According to HSE06 on r²SCAN geometries, an In atom (bonded to 5 O; 2.96 Å from the defect) at an O vacancy holding one H (charge +1; as H on metal; the missing O was bonded to 1 In and 3 Zn; nearest metals Zn at 2.0 Å, In at 2.2 Å, Zn at 2.3 Å, In at 3.0 Å and Zn at 3.1 Å) in In-Zn-O in the amorphous phase (In:Zn at. ratio 1:1) (remark: such values missed their lab check, which had only other elements; a learned potential made the glass; includes a lasting rearrangement of the glass) has an indium-115 quadrupolar coupling C_Q of 260 MHz.

According to DFT-HSE06, Ge on Ga's site next to Li on Ga's site in wurtzite GaN in P63mc (in its lowest form at each charge) (remark: not checked against measurements) has a ΔE$_f$ (q = 0) at a hydrostatic volume change ΔV/V$_0$ = -1.5% of 13 meV, a ΔE$_f$ (q = 0) at a hydrostatic volume change ΔV/V$_0$ = +1.5% of -23 meV, a change in defect formation energy at -2% biaxial strain in the (001) plane for charge state 0 of 70 meV, a change in defect formation energy at +2% biaxial strain in the (001) plane for charge state 0 of -116 meV, a change in defect formation energy at -1% strain under uniaxial stress along [100] for charge state 0, most favorable orientation of 12 meV and a change in defect formation energy at +1% strain under uniaxial stress along [100] for charge state 0, most favorable orientation of -20 meV.

At the detailed balance with unit sticking on rev-vdW-DF2 level, ZrI$_4$ adsorbed on the ZrAl$_3$(110) surface, D0₂₃ structure, Al-terminated (remark: this method missed its lab check on binding energies) shows a log10(k$_d$/s⁻¹) for desorption at 200 °C of -10.9, a log10(k$_d$/s⁻¹) for desorption at 300 °C of -5.9 and a log10(k$_d$/s⁻¹) for desorption at 400 °C of -2.5.

According to ωB97M-V/SMD//B3LYP-D4 with no outer waters, aqueous [Cd(C6H4O2)(OH)(H2O)]⁻ (roughly tetrahedral, singlet, ligand bound by 2 phenolic O; ligand, in any protonation state: catecholate) has a partial charge on Cd from IAO population analysis of 1.52 e, an IAO charge on the catecholate ligand of -1.70 e, an IAO fragment charge of the hydroxido ligand of -0.79 e, an aqua ligand charge (IAO) of -0.04 e and a maximum hydrogen IAO charge of 0.414 e.

According to transition-state theory on HSE06-D3(BJ)//r²SCAN+rVV10, the reaction AlCl3(g) → AlCl2* + Cl* (dissociative adsorption; AlCl2 goes to the N atom and Cl to the Al atom) at two bonded surface atoms (bare Al and bare N) on clean AlN(11$\bar{2}$0) surface (1.07 nm² supercell) (remark: r2SCAN+rVV10 missed its lab check on barriers) has a log_10 r for barrier crossing from the gas phase (r in s⁻¹ per unoccupied site, p = 1 Torr, T = 1600 °C) of 3.7, a base-10 logarithm of the forward reaction rate constant (s⁻¹) from the adsorbed complex at 1100 °C of 2.1, a base-10 logarithm of the forward reaction rate constant (s⁻¹) from the adsorbed complex at 1350 °C of 3.8 and a base-10 logarithm of the forward reaction rate constant (s⁻¹) from the adsorbed complex at 1600 °C of 5.0.

At the LAK on r²SCAN geometries level, an O atom (bonded to 1 In and 2 Ga; 3.55 Å from the defect) at interstitial H (charge -1; as a hydroxyl; nearest metals Zn at 2.4 Å, Zn at 2.5 Å, In at 2.6 Å, Ga at 2.9 Å and Ga at 3.3 Å) in amorphous mixed oxide of indium, gallium and zinc in the atomic proportions 2:3:1 (remark: such values missed their lab check; a learned potential made the glass; metals trap two of the electrons, and in HSE06 such forms are almost never as stable as charge +1; includes a lasting rearrangement of the glass) shows an electric quadrupole coupling constant C_Q of the O-17 nucleus of 4.04 MHz.

At the LAK on r²SCAN geometries level, AlSb (F-43m) with Ge on 3.12% of the Al sites (5.4×10²⁰ cm⁻³) (periodic array of neutral dopants, at the undoped r2SCAN+rVV10 lattice, no spin-orbit coupling) (remark: not checked against measurements) shows a supercell magnetic moment per dopant atom of 0.90 μ_B, a magnetisation projected onto the Ge atom of 0.12 μ_B and a local magnetic moment on the neighbors of Ge of 0.34 μ_B.

According to PBEsol ΔSCF on r²SCAN+rVV10 geometries, a C atom (bonded to 2 H and 2 C; one of 2 alike) of intact adsorbed BuPO3H2 on hydroxylated anatase TiO2(001), with 4.7 terminal OH per nm² (coverage 0.78 per nm²) (remark: not checked against measurements; the real surface's full reconstruction is left out) has a core-level C 1s binding-energy shift (relative to C bonded to 2 H and 2 C in gaseous BuPO3H2, a mean over 2 such atoms) of -0.33 eV.

According to RPBE//r²SCAN+rVV10, the reaction N(surface) + O2(g) → 2 O(surface) + 1/2 N2(g) on formerly bare c-TaN(100) after exchanging 10.4 N per nm² for O at 2 O per N (0.77 nm² surface cell) (remark: not checked against measurements; a rebuilt layer, which a real surface needn't reach; r2SCAN+rVV10's magnetism here may be an artefact; the slab may be too thin; the starting surface has a lower form) has a mean energy change of the reaction on going from zero to this coverage of -6.22 eV.

According to PBEsol ΔSCF on r²SCAN+rVV10 geometries, a surface As atom (bonded to Ga and As, and to Cl of the adsorbate; 0.1 Å above the adsorbate-free surface's top heavy atom) beside reacted ClF3 (split into Cl (on As and In), F (on Ga), F (on In) and F (on Ga and In)) on bare In0.5Ga0.5As(110) (coverage 0.69 per nm²) (remark: its lab check passed, but had no case like this; the alloy is an ordered stand-in; other products may be lower; less sure, as electrons probably drifted into a level that the hole pulls down) has a binding energy offset of the arsenic 3d5/2 photoemission peak from the substrate's own peak of 1.25 eV.

According to ωB97M-V/C-PCM//B3LYP-D4 with no outer waters and a literature proton hydration energy, the solution-phase equilibrium [Sn(C$_2$HO$_4$)(H$_2$O)$_3$]⁺ ⇄ [Sn(C$_2$O$_4$)(H$_2$O)$_2$] + H⁺ + H$_2$O (solvent: water) (ligand, in any protonation state: oxalate) (remark: the same calculation in ωB97M-V/SMD missed its lab check) has a pKa value at 25 °C of -6.8.

At the DFT-r2SCAN level, the vacancy-nitrogen pair (Vac$_\text{S}$–N$_\text{S}$) in 2H-tungsten disulphide (2H polytype, at the measured lattice, charge -1, C1 symmetry, atom: the defect's N, with 3 W as neighbours) shows a largest wavenumber from the one-atom partial Hessian (rest of the lattice frozen) of 604 1/cm, a ν̃_E (intermediate-stiffness axis, all other atoms fixed) of 594 1/cm and an Einstein wavenumber along the softest principal axis (all other atoms fixed) of 538 1/cm.

At the HSE06 on r²SCAN geometries level, an O atom (bonded to 2 Ga and 1 Zn; 3.15 Å from the defect) at an O vacancy holding one H (charge +1; as H on metal; the missing O was bonded to 2 Ga and 1 Zn; nearest metals Ga at 1.7 Å, Zn at 1.8 Å, Ga at 3.0 Å, Zn at 3.3 Å and Ga at 3.5 Å) in amorphous Ga-Zn oxide (Ga:Zn = 2:1) (remark: such values missed their lab check; a learned potential made the glass) shows an electric quadrupole coupling constant C_Q of the O-17 nucleus of 4.92 MHz.

At the DFT-r2SCAN level, a Zn atom (with a share of the trapped electrons; neighbours O at 1.96, 1.98 and 2.23 Å; nearest metal Zn at 2.42 Å; 2.22 Å from the defect) at interstitial H (charge -1; as a hydroxyl; nearest metals Zn at 2.2 Å, Zn at 2.3 Å, Zn at 2.3 Å, Zn at 2.4 Å and Zn at 2.5 Å) in amorphous Ga-Zn oxide (Ga:Zn = 1:5) (remark: not checked against measurements; a learned potential made the glass; it may ionize in a larger cell; metals trap two of the electrons, and in HSE06 such forms are almost never as stable as charge +1; without the cell's charged background, about 0.2 eV higher per unit of positive charge; with the core hole its sign may differ) shows an initial-state Zn 1s core-level binding energy shift relative to the Zn average in the defect-free film of 0.78 eV and an initial-state Zn 1s core-level shift (CLS) from the same atom's binding energy in the pristine structure of 0.81 eV.

According to DFT-PBEsol, monoclinic (P21/c) Hf0.5Zr0.5O2 with Zn on 3.12% of the cation sites and W on 3.12% of the cation sites (stress-free, one quasi-random Hf15Zr15ZnWO64 cell) (remark: not checked against measurements) has a relative energy (polar Pca2_1 phase = 0) of -52.1 meV per formula unit.

According to r²SCAN on r²SCAN+rVV10 geometries, a surface Ta atom (bonded to H and 10 Ta; level with the adsorbate-free surface's top heavy atom) beside reacted SiMe2(NMe2)2 (split into C4H12NSi (on Ta), C2H5N (on Ta) and H (on Ta)) on bare Ta(110) (coverage 0.81 per nm²) (remark: other products may be lower) has a Ta Bader charge (ground state) of 0.06 e and a Ta Bader charge (core-hole state, incl. hole charge) of -0.64 e.

At the r²SCAN on HSE06 geometries level, a tin-on-lanthanum substitution (Sn$_\text{La}$) in hexagonal lanthanum(III) oxide in No. 164 (charge 0, spin 1/2, about C3v symmetry, nucleus: O with 5 La at 2.42 to 2.83 Å, 3.21 Å from the atom with the most spin, mean of 3 alike) (remark: this charge is never the stable one; in a test radical the isotropic part was over 25% off the all-electron value) shows an isotropic hyperfine parameter a for ¹⁷O of -14.6 MHz and a ¹⁷O anisotropic HFCC A$_{aniso}$ (A∥ = A$_{iso}$ + 2A_aniso) of -4.65 MHz.

According to r²SCAN+rVV10, Sr single atom + V_Se(top) + V_Se(bottom), nearest pair, in free-standing 1T-HfSe$_2$ monolayer (most stable binding configuration) has a perpendicular distance from the mid-plane of the sheet of 2.87 Å, an electrons lost by Sr according to Bader charge analysis of 1.44 e, a shortest Sr–Se interatomic distance of 3.01 Å and a shortest Sr–Hf interatomic distance of 3.47 Å.

According to LC-ωPBE-D3(BJ)/SMD//B3LYP-D4, the SiF$_3$-N(SiH$_3$)$_2$ + H$_3$PO$_4$ reaction in water (Si–N bond breaking, silicon nitride cluster model) (no additional explicit waters, 1 M etchant, associative pathway) (remark: this method missed its lab check; ωB97M-V's Si-N barriers are far below those from measured etch rates) has a Gibbs free energy barrier at 25 °C (largest rise from the reactants or any preceding minimum) of 35.0 kJ/mol and a log10(k$_{Eyring}$/s⁻¹) per bond at 25 °C with 1 mol/L etchant of 6.7.

According to LAK + Landauer transport, the fcc Ir Σ3(111)[1$\bar{1}$0] symmetric tilt GB (coherent twin) with Ru solute (substitutional at Ir site, 1.3 solute atoms/nm²) (remark: the same calculation in r2SCAN missed its lab check on pure metals' clean boundaries; the solute hardly binds there; the solute's site lies off the boundary plane; may not be converged) has an increase in resistance-area product over the clean boundary of 0.0037 fΩ m², an areal resistance of 0.103 fΩ m², a mean probability of electron backscattering at the interface of 16.1 % and a Landauer conductance per unit area of 1.559 ×10¹⁵ S/m².

At the r²SCAN+rVV10 on rescaled r²SCAN geometries level, a phosphorus interstitial defect (P$_\text{i}$) in CoSi (cobalt monosilicide) in No. 198 (P on the Si site with the host atom pushed off it, p(PH$_3$) = p(H$_2$) = 1 bar, assuming no compound formation) (remark: not checked against measurements) shows a log₁₀ c$_{eq}$ (dissolved P atoms per host atom, T = 100 °C) of -76.7, a log₁₀ c$_{eq}$ (dissolved P atoms per host atom, T = 400 °C) of -42.2 and a log₁₀ c$_{eq}$ (dissolved P atoms per host atom, T = 800 °C) of -26.0.

According to DFT-r2SCAN, a Ga atom (neighbours O at 1.82, 1.85, 1.88 and 1.88 Å; nearest metal Ga at 2.90 Å; 3.18 Å from the defect) at an O vacancy with one H 2.5 Å away (charge 0; as H on metal; the missing O was bonded to 3 Ga; the metals nearest to the vacant site are Ga at 1.8 Å, Ga at 1.8 Å, Ga at 2.5 Å, Ga at 3.1 Å and Ga at 3.4 Å) in a-Ga$_2$O$_3$ (remark: not checked against measurements; a learned potential made the glass; this method's Ga and In couplings were 30 to 70% too small in two measured radicals; the isotropic part lacks core polarization; this form is never the stable one in HSE06) has a Ga-69 isotropic HFCC of 94.0 MHz, a ⁶⁹Ga principal HFCC (smallest in magnitude) of 90.0 MHz, a ⁶⁹Ga HFC tensor principal value of intermediate magnitude of 90.0 MHz and a largest-magnitude principal value of the ⁶⁹Ga hyperfine tensor of 102 MHz.

According to DFT-r2SCAN, a germanium-on-zinc substitution (Ge$_\text{Zn}$) in ZnSe (zinc(II) selenide) (spin magnetic moments of 1 and 0 μB in charge states +1 and 0, respectively) (remark: such values missed their lab check) has an E(q = +1, R$_{eq}$ of q = 0) − E(q = +1, R$_{eq}$ of q = +1) of 0.37 eV, an electron–phonon coupling strength (Huang–Rhys factor) in charge state +1, from the geometry of charge state 0 of 18, an effective phonon energy ħΩ in charge state +1, along the +1/0 configuration coordinate of 19 meV, an E(q = 0, R$_{eq}$ of q = +1) − E(q = 0, R$_{eq}$ of q = 0) of 0.40 eV, an electron–phonon coupling strength (Huang–Rhys factor) in charge state 0, from the geometry of charge state +1 of 20 and an effective phonon energy ħΩ in charge state 0, along the +1/0 configuration coordinate of 19 meV.

At the rev-vdW-DF2 level, adsorbed NH$_3$ on Mo(110) with preadsorbed I at 6.2 atoms/nm² (surface cell area 1.12 nm²) shows a d$_{min}$(N–Mo), adsorbate N to surface Mo of 2.30 Å and a r(N–H) within the adsorbate of 1.03 Å.

According to TASK on r²SCAN geometries, GaSb (F-43m) with Sn on 3.12% of the Ga sites (5.5×10²⁰ cm⁻³) (periodic array of neutral dopants, at the undoped r2SCAN+rVV10 lattice, no spin-orbit coupling) (remark: the same calculation in HSE06 missed its lab check) has a calculated shift in bandgap energy from the undoped to the doped crystal (host-like band edges) of -0.015 eV.

At the HSE06 ΔSCF level, a Si atom (bonded to 3 N at 1.79 to 1.86 Å and 1 Ga at 2.47 Å; 1.6 Å from the defect's centre; 0.8 Å into the amorphous Si3N4 from the interface at the N face (000-1) of Al0.25Ga0.75N) at an N vacancy (charge -1; 0.8 Å into the Al0.25Ga0.75N from the interface at the N face (000-1) of Al0.25Ga0.75N) in a stack of Si3N4 on the polar faces of Al0.25Ga0.75N (remark: atoms' shifts narrowly missed their lab check; one small model of the interface; the frozen core made Si's shifts 12% too large in test molecules) shows a Si 2p CLS vs. the same atom with the defect absent of -1.07 eV.

At the HSE06 on r²SCAN geometries level, an O atom (bonded to 4 In; 3.65 Å from the defect) at interstitial H (charge +1; as a hydroxyl; nearest metals Zn at 2.5 Å, In at 2.6 Å, In at 2.6 Å, In at 3.0 Å and Zn at 3.2 Å) in In-Zn-O in the amorphous phase (In:Zn at. ratio 5:1) (remark: such values missed their lab check; a learned potential made the glass; the sign means little, as η is near 1) shows an electric quadrupole coupling constant C_Q of the O-17 nucleus of -1.36 MHz.

At the ωB97M-V//r²SCAN+rVV10 level, a neutral In atom on Al's site in hydrogen-terminated AlN(000$\bar{1}$) surface (θ(H) = 3/4, in-plane cell area 1.00 nm²) (remark: r2SCAN+rVV10 missed its lab check) shows a total-energy difference E$_{2nd}$ layer − E$_{6th}$ layer of -0.20 eV and a ΔE(6→4), negative when favorable of -0.14 eV.

According to harmonic transition-state theory on optB88-vdW//rev-vdW-DF2, Si$_3$H$_8$* → SiH$_3$SiHSiH$_3$* + H* on Si-terminated RhSi(011) (MnP type, b < a < c) with 10.1 F nm⁻² preadsorbed (surface cell area 1.58 nm²) (remark: the same calculation in rev-vdW-DF2 missed its lab check on clean surfaces' barriers; the surface itself rearranges; the layer rearranges into a lower form than its reference; the layer has a lower arrangement that the search missed; counts from the reactant's rearranged layer; the top may be too high, as its layer is in a higher form than the reactant's; may include a further rebuilding of the surface; DFT didn't follow the whole path) has a log₁₀ of the forward rate constant k$_f$ (s⁻¹) at 200 °C of 9.0, a log₁₀ of the forward rate constant k$_f$ (s⁻¹) at 300 °C of 9.7 and a log₁₀ of the forward rate constant k$_f$ (s⁻¹) at 400 °C of 10.2.

According to DFT-r2SCAN, Ru-for-Ni substitution at the Σ7 [$\bar{1}$11] (321) symmetrical tilt GB of NiAl (CsCl prototype) (areal solute density 1.09 atoms/nm²) has a minimum Ru–Al separation of 2.45 Å, a minimum Ru–Ni separation of 2.78 Å, a q$_{Bader}$(Ru solute) of -2.51 e and a normal expansion relative to the clean grain boundary of 0.01 Å.

At the r²SCAN+rVV10 level, the etch step (*Ge)SiH2Cl + H2O(g) → *GeH + SiH2Cl(OH)(g) (H2O breaking the last Si-Ge back bond) on Ge(111):H (1 H per top Ge) (1.25 nm² surface cell) (remark: so low a frequency is only rough) shows a TS imag. freq. (lower limit) of 103 1/cm.

At the DFT-r2SCAN level, Al diffusion along the coincidence interface of Ru(0001) with Ta-terminated WC-type TaN(0001) (16:13 supercell match, relative rotation 13.9°, with the strain (2.2% and 2.2%) applied to TaN) (remark: this method missed its lab check; an idealized interface) shows an E$_{segr}$ vs the solute in its ground-state site in bulk Ru (<0 = bound) of -0.33 eV.